Computed values

Formula & Case & Functional & Remark & Result \\
\hline
amorphous In2O3 & In atom (bonded to 7 O; 3.97 Å from the defect) at an O vacancy holding one H (charge +1; as H on metal; the missing O was bonded to 3 In; nearest metals In at 1.6 Å, In at 2.2 Å, In at 2.4 Å, In at 3.1 Å and In at 3.8 Å) & HSE06 on r2SCAN geometries & such values missed their lab check, which had only other elements; a learned potential made the glass; includes a lasting rearrangement of the glass & C_Q (e²qQ/h) of ¹¹⁵In 234 MHz \\
am-InGaZnO$_4$ & In atom (bonded to 5 O at 2.06 to 2.26 Å), defect-free, melt-quenched sample 1 & LAK on r2SCAN geometries & such values missed their lab check, which had only other elements; a learned potential made the glass & C_Q (e²qQ/h) of ¹¹⁵In 304 MHz \\
amorphous phase of In-Ga-Zn-O with 3:1:2 cation stoichiometry & In atom (bonded to 5 O; to 6 O without the defect; 2.35 Å from the defect) at an O vacancy (charge +2; the missing O was bonded to 3 In and 1 Zn; nearest metals In at 2.4 Å, In at 2.4 Å, In at 2.4 Å, Zn at 2.9 Å and In at 3.2 Å) & r²SCAN & such values missed their lab check, which had only other elements; a learned potential made the glass & C_Q (e²qQ/h) of ¹¹⁵In -251 MHz; quadrupole asymmetry parameter η 0.80 \\
amorphous phase of In-Ga-Zn-O with 2:1:1 cation stoichiometry & In atom (bonded to 5 O; 3.88 Å from the defect) (the lower in coupling of 2 such) at an O vacancy holding one H (charge +1; as H on metal; the missing O was bonded to 1 In, 1 Ga and 2 Zn; nearest metals In at 1.9 Å, Zn at 2.0 Å, Zn at 2.1 Å, Ga at 2.2 Å and Ga at 3.6 Å) & r²SCAN & such values missed their lab check, which had only other elements; a learned potential made the glass & C_Q (e²qQ/h) of ¹¹⁵In -283 MHz; quadrupole asymmetry parameter η 0.59 \\
amorphous phase of In-Ga-Zn-O with 4:1:1 cation stoichiometry & In atom (bonded to 5 O; 3.82 Å from the defect) at an O vacancy (charge 0; the missing O was bonded to 4 In; nearest metals In at 1.7 Å, In at 1.9 Å, In at 2.4 Å, In at 2.7 Å and In at 3.5 Å) & LAK on r2SCAN geometries & such values missed their lab check, which had only other elements; a learned potential made the glass & C_Q (e²qQ/h) of ¹¹⁵In -118 MHz \\
amorphous phase of In-Ga-Zn-O with 2:1:2 cation stoichiometry & In atom (bonded to 5 O; 3.38 Å from the defect) at interstitial H (charge +1; as a hydroxyl; nearest metals Zn at 2.4 Å, In at 2.5 Å, Ga at 2.5 Å, Ga at 2.5 Å and Zn at 2.6 Å) & r²SCAN & such values missed their lab check, which had only other elements; a learned potential made the glass & C_Q (e²qQ/h) of ¹¹⁵In -232 MHz; quadrupole asymmetry parameter η 0.71 \\
amorphous In-Zn oxide (In:Zn = 1:1) & In atom (bonded to 6 O at 2.09 to 2.38 Å), defect-free, quenched sample 2 & r2SCAN with semicore states & such values missed their lab check, which had only other elements; a learned potential made the glass & C_Q (e²qQ/h) of ¹¹⁵In -135 MHz \\
amorphous In-Ga-Zn oxide (In:Ga:Zn = 4:2:3) & In atom (bonded to 6 O at 2.09 to 2.45 Å), defect-free, quenched sample 2 & HSE06 on r2SCAN geometries & such values missed their lab check, which had only other elements; a learned potential made the glass & C_Q (e²qQ/h) of ¹¹⁵In 214 MHz \\
amorphous In-Ga-O with In:Ga = 1:1 & In atom (bonded to 4 O; 3.15 Å from the defect) at interstitial H (charge +1; as a hydroxyl; nearest metals Ga at 2.4 Å, Ga at 2.5 Å, In at 2.5 Å, In at 2.6 Å and Ga at 3.1 Å) & LAK on r2SCAN geometries & such values missed their lab check, which had only other elements; a learned potential made the glass & C_Q (e²qQ/h) of ¹¹⁵In 245 MHz \\
amorphous In-Ga-Zn oxide (In:Ga:Zn = 1:3:2) & In atom (bonded to 6 O; 2.74 Å from the defect) at interstitial H (charge +1; as a hydroxyl; nearest metals Zn at 2.4 Å, Ga at 2.4 Å, In at 2.7 Å, Zn at 3.1 Å and In at 3.1 Å) & HSE06 on r2SCAN geometries & such values missed their lab check, which had only other elements; a learned potential made the glass & C_Q (e²qQ/h) of ¹¹⁵In -217 MHz \\
amorphous phase of In-Ga-Zn-O with 3:2:1 cation stoichiometry & In atom (bonded to 5 O; 3.66 Å from the defect) at an O vacancy (charge 0; the missing O was bonded to 2 In, 1 Ga and 1 Zn; nearest metals Zn at 1.7 Å, Ga at 1.7 Å, In at 2.6 Å, In at 3.0 Å and In at 3.7 Å) & LAK on r2SCAN geometries & such values missed their lab check, which had only other elements; a learned potential made the glass & C_Q (e²qQ/h) of ¹¹⁵In 135 MHz \\
amorphous In-Zn oxide (In:Zn = 1:3) & In atom (bonded to 5 O at 2.11 to 2.16 Å), defect-free, quenched sample 4 & r²SCAN & such values missed their lab check, which had only other elements; a learned potential made the glass & C_Q (e²qQ/h) of ¹¹⁵In 216 MHz; quadrupole asymmetry parameter η 0.71 \\
amorphous phase of In-Ga-Zn-O with 5:1:3 cation stoichiometry & In atom (bonded to 5 O; 3.98 Å from the defect) at interstitial H (charge +1; as a hydroxyl; nearest metals Zn at 2.4 Å, In at 2.7 Å, Ga at 2.8 Å, In at 2.8 Å and Zn at 3.0 Å) & HSE06 on r2SCAN geometries & such values missed their lab check, which had only other elements; a learned potential made the glass & C_Q (e²qQ/h) of ¹¹⁵In 288 MHz \\
amorphous In-Ga-O with In:Ga = 2:1 & In atom (bonded to 6 O at 2.08 to 2.31 Å), defect-free, melt-quenched sample 1 & r²SCAN & such values missed their lab check, which had only other elements; a learned potential made the glass & C_Q (e²qQ/h) of ¹¹⁵In -128 MHz; quadrupole asymmetry parameter η 0.74 \\
amorphous In-Zn oxide (In:Zn = 1:2) & In atom (bonded to 5 O; 3.91 Å from the defect) (the lower in coupling of 2 such) at an O vacancy (charge 0; the missing O was bonded to 2 In and 3 Zn; nearest metals Zn at 2.0 Å, In at 2.0 Å, Zn at 2.1 Å, In at 2.2 Å and Zn at 2.5 Å) & HSE06 on r2SCAN geometries & such values missed their lab check, which had only other elements; a learned potential made the glass; it may ionize in a larger cell & C_Q (e²qQ/h) of ¹¹⁵In -207 MHz \\
amorphous In-Ga-Zn oxide (In:Ga:Zn = 10:1:1) & In atom (bonded to 6 O; 3.35 Å from the defect) at interstitial H (charge -1; as H on metal; nearest metals In at 1.8 Å, In at 1.9 Å, Ga at 3.1 Å, Ga at 3.3 Å and In at 3.3 Å) & LAK on r2SCAN geometries & such values missed their lab check, which had only other elements; a learned potential made the glass; usually not the lowest form at this charge; includes a lasting rearrangement of the glass; the sign means little, as η is near 1 & C_Q (e²qQ/h) of ¹¹⁵In -140 MHz \\
amorphous phase of In-Ga-Zn-O with 1:1:2 cation stoichiometry & In atom (bonded to 5 O; to 6 O without the defect; 2.52 Å from the defect) at interstitial H (charge +1; as a hydroxyl; nearest metals Zn at 2.3 Å, In at 2.5 Å, Zn at 2.6 Å, In at 2.7 Å and Zn at 3.2 Å) & r²SCAN & such values missed their lab check, which had only other elements; a learned potential made the glass & C_Q (e²qQ/h) of ¹¹⁵In 244 MHz; quadrupole asymmetry parameter η 0.77 \\
amorphous phase of In-Ga-Zn-O with 2:1:3 cation stoichiometry & In atom (with a share of the trapped electrons; neighbours O at 2.08, 2.21, 2.26, 2.28 and 2.37 Å; nearest metal Ga at 2.80 Å; 1.86 Å from the defect) at an O vacancy (charge 0; the missing O was bonded to 1 In, 1 Ga and 2 Zn; nearest metals Ga at 1.7 Å, In at 1.9 Å, Zn at 2.0 Å, Zn at 2.6 Å and Ga at 2.8 Å) & LAK on r2SCAN geometries & such values missed their lab check, which had only other elements; a learned potential made the glass; it may ionize in a larger cell & C_Q (e²qQ/h) of ¹¹⁵In -249 MHz; quadrupole asymmetry parameter η 0.15 \\
amorphous phase of In-Ga-Zn-O with 2:2:1 cation stoichiometry & In atom (bonded to 5 O at 2.04 to 2.61 Å), defect-free, melt-quenched sample 4 & LAK on r2SCAN geometries & such values missed their lab check, which had only other elements; a learned potential made the glass & C_Q (e²qQ/h) of ¹¹⁵In -245 MHz \\
amorphous phase of In-Ga-Zn-O with 3:1:1 cation stoichiometry & In atom (bonded to 6 O at 2.03 to 2.36 Å), defect-free, melt-quenched sample 2 & HSE06 on r2SCAN geometries & such values missed their lab check, which had only other elements; a learned potential made the glass & C_Q (e²qQ/h) of ¹¹⁵In -359 MHz \\
amorphous In-Ga-O with In:Ga = 1:2 & In atom (bonded to 6 O; 2.72 Å from the defect) at interstitial H (charge -1; as a hydroxyl; nearest metals In at 2.4 Å, In at 2.7 Å, In at 2.7 Å, In at 2.8 Å and In at 3.0 Å) & HSE06 on r2SCAN geometries & such values missed their lab check, which had only other elements; a learned potential made the glass; it may ionize in a larger cell; metals trap two of the electrons, and in HSE06 such forms are almost never as stable as charge +1; includes a lasting rearrangement of the glass & C_Q (e²qQ/h) of ¹¹⁵In -233 MHz \\
amorphous In-Ga-O with In:Ga = 3:1 & In atom (bonded to 4 O; to 5 O without the defect; 2.59 Å from the defect) at an O vacancy (charge +2; the missing O was bonded to 2 In and 1 Ga; nearest metals In at 2.5 Å, In at 2.6 Å, Ga at 2.9 Å, Ga at 3.1 Å and In at 3.5 Å) & r²SCAN & such values missed their lab check, which had only other elements; a learned potential made the glass & C_Q (e²qQ/h) of ¹¹⁵In 232 MHz; quadrupole asymmetry parameter η 0.88 \\